DFT results

intermediate in the gas-phase exchange of ligands between IrF6 and Ga(CH3)3 to give Ir(CH3)F5 and Ga(CH3)2F, quartet, whose only reacting bonds are the old Ir-F and the new Ga-F by ωB97X-D3(BJ) -> iridium–fluorine distance for the bond that the reaction cleaves 1.98 Å, Mayer bond order of the Ir–F bond broken in the reaction 0.51, gallium–carbon distance for the bond that the reaction cleaves 4.16 Å, Mayer bond order of the Ga–C bond broken in the reaction 0.02, separation of the iridium and carbon atoms between which the reaction forms a bond 4.53 Å, Ir-C Mayer bond order (bond formed by the reaction) 0.00
Si–O bond-breaking reaction with two HF in aqueous etching of SiO2, modeled by the Si(OSiH3)(OH)F-OSiH3 cluster, 3 further explicit waters, etchant at 1 mol/L, its parts already together, associative path by LC-ωPBE-D3(BJ)/SMD//B3LYP-D4 (remark: this method missed its lab check) -> relative Gibbs energy of the post-reaction complex (25 °C, separated reactants as zero) 19.1 kJ mol⁻¹
SiCl3CH3(a) → CH3(a) + SiCl3(a) on the cobalt (0001) surface by harmonic transition-state theory on RPBE//rev-vdW-DF2 (remark: the path may rise further; only an estimate, as no saddle converged; further bonds break past the saddle; the reactant is unbound in this method, so this means little) -> log10 of the forward rate constant in s⁻¹ at 200 °C -6.8, log10 of the forward rate constant in s⁻¹ at 300 °C -3.6, log10 of the forward rate constant in s⁻¹ at 400 °C -1.4
second transition state in the aqueous cleavage of the Si-O bond of Si(OH)2-O in the ring Si(OH)2O(SiH2O) (a cluster model of strained SiO2) by F⁻ with NH4⁺, 3 further explicit waters, etchant at 1 mol/L, its parts already together, associative path; at this point: Si-O breaks by ωB97M-V/SMD//B3LYP-D4 -> Wiberg bond index (WBI) for the Si-O bond to the departing group 0.32, intrinsic atomic orbital partial charge on the central silicon atom 1.91 e, IAO charge on the leaving O -1.03 e
SiO2 on Si3N4, Si atom (bonded to 2 O at 1.62 to 1.63 Å, 1 N at 1.73 Å and 1 Si at 2.38 Å; 1.4 Å from the defect's centre; 0.5 Å into the amorphous SiO2 from the interface) at an O vacancy (charge 0; 0.4 Å into the amorphous SiO2 from the interface) in a stack by PBEsol ΔSCF on HSE06 geometries (remark: atoms' shifts narrowly missed their lab check; one small model of the interface; the frozen core made Si's shifts 12% too large in test molecules; includes this model's interface dipole) -> Si 2p XPS peak shift toward higher binding energy from the average position inside the amorphous Si3N4 before the defect is introduced 0.15 eV, Si 2p core-level shift in the initial-state approximation, relative to the average for atoms inside the amorphous Si3N4 in the absence of the defect -0.08 eV, Si 2p binding energy shift arising from final-state effects, relative to the average line inside the amorphous Si3N4 in the absence of the defect 0.23 eV
Mg3CdTe4 (magnesium cadmium telluride) (No. 215), vanadium-for-Mg substitution, an ordered alloy by r2SCAN+rVV10 -> vanadium Bader net charge at a total defect charge of +1 1.26 e, vanadium Bader net charge at a total defect charge of 0 1.12 e
reaction Al(EtCp)I2* → Al(EtCp)I* + I* on Al-terminated Ni2Al3(10-11) by harmonic transition-state theory on rev-vdW-DF2 (remark: this method missed its lab check on barriers; an adsorbate's ring lies on the surface, and has nearly left its metal) -> log10 of the forward rate constant in s⁻¹ at 200 °C 12.0, log10 of the forward rate constant in s⁻¹ at 300 °C 12.0, log10 of the forward rate constant in s⁻¹ at 400 °C 12.1
monoclinic zirconium dioxide, Sc–Ta complex (Sc_Zr–Ta_Zr), charge +1, spin 1/2, about C1 symmetry, nucleus: O with 3 Zr at 2.06 to 2.16 Å, 2.73 Å from the atom with the most spin by HSE -> ¹⁷O HFC principal value A_ii (lowest in magnitude) 1.33 MHz, intermediate-magnitude principal value of the ¹⁷O hyperfine tensor 1.68 MHz, ¹⁷O principal hyperfine coupling constant (largest in magnitude) -13.8 MHz, core correction A_1c to the ¹⁷O Fermi-contact hyperfine coupling 4.20 MHz
diamond cubic Si (Fd-3m), B on Si's site next to interstitial Ni, charge 0, spin 1/2, about Cs symmetry, nucleus: B with 4 Si at 2.07 to 2.17 Å and 1 Ni at 2.10 Å, part of the defect, 2.1 Å from the atom with the most spin by PBEsol on HSE06 geometries (remark: another electronic state than HSE06's) -> isotropic component of the boron-11 hyperfine interaction -0.04 MHz, A_dip(¹¹B) (A∥ = A_iso + 2A_dip) -0.58 MHz, Voronoi spin population of the atom 0.012 electrons
HZO (No. 7), Ga–La complex (Ga_Hf–La_Zr), polar orthorhombic phase, Hf and Zr in alternate (001) planes, charge -1, spin 1/2, about C1 symmetry, nucleus: Hf with 7 O at 2.02 to 2.31 Å, 2.12 Å from the atom with the most spin by PBEsol on HSE06 geometries (remark: this charge is never the stable one; the isotropic part lacks core polarization) -> ¹⁷⁷Hf isotropic hyperfine parameter a_iso -6.27 MHz, axial part (A∥ − A_iso)/2 of the ¹⁷⁷Hf hyperfine tensor 1.30 MHz
α-cristobalite SiO2(101) with 4.9 single silanols per nm², N atom (in a molecule with no bond to the surface; bonded to C and W; one of 2 alike) of intact adsorbed W(NtBu)2(NMe2)2, coverage 0.61 per nm² by r2SCAN ΔSCF on r2SCAN+rVV10 geometries (remark: not checked against measurements) -> core-level N 1s binding-energy shift (relative to N bonded to C and W in gaseous W(NtBu)2(NMe2)2) 0.62 eV, initial-state part of the N 1s shift (relative to N bonded to C and W in gaseous W(NtBu)2(NMe2)2) 1.14 eV, final-state (screening) part of the N 1s shift (relative to N bonded to C and W in gaseous W(NtBu)2(NMe2)2) -0.52 eV
extra O atom at an interstitial site near the amorphous HfO2/amorphous SiO2 interface, 1.0 Å into the amorphous HfO2 from interface 2, bonded to 2 Hf + 1 O at charge +2, bonded to 2 Hf + 1 Si at charge -2 by HISS (remark: one site in one model; a metastable level in HSE06; the glass itself may hold the carrier; the defect moves or rebonds away from this site; the same calculation in HSE06 missed its lab check) -> E(+1/0) − E_V, with E_V of amorphous HfO2 0.87 eV
homogeneous gas reaction in which ReCl5 and Al(CH3)3 swap ligands to yield Re(CH3)Cl4 and Al(CH3)2Cl by PBE0-D3(BJ)//ωB97X-D3(BJ) (remark: not checked against measurements; strong spin-orbit coupling is left out) -> enthalpy change from reactants to products at 298 K -111.5 kJ mol⁻¹
*SiH3I → *SiH3 + *I on Mo5Si3(110) (Si-terminated) by rev-vdW-DF2 (remark: this method missed its lab check; it probably has a faster way to split; only an estimate, as no saddle converged) -> barrier height from the adsorbed reactant to the transition state 0.33 eV, apparent activation energy relative to the gas-phase reactant -1.09 eV
amorphous In-Ga oxide (In:Ga = 1:2), In atom (neighbours O at 2.12, 2.13, 2.15, 2.15, 2.31 and 2.33 Å; nearest metal Ga at 3.11 Å; 4.89 Å from the defect) at an O vacancy (charge +1; the missing O was bonded to 1 In and 2 Ga; nearest metals Ga at 1.6 Å, In at 1.8 Å, Ga at 2.6 Å, Ga at 3.3 Å and In at 3.4 Å) by r²SCAN (remark: a learned potential made the glass; this form is never the stable one in HSE06) -> local s spin magnetization inside the PAW sphere 0.001 electrons, p-projected spin density integrated over the atomic PAW sphere 0.001 electrons, d contribution to the atomic spin moment inside the PAW sphere 0.001 electrons
bare hexagonal La2O3(0001) after exchange of 0.8 O/nm², each for 2 Br, reaction O(surface) + 2 HBr(g) → 2 Br(surface) + H2O(g), 1.20 nm² cell by r2SCAN+rVV10 (remark: not checked against measurements) -> coverage-averaged reaction energy, 0 → this coverage -2.85 eV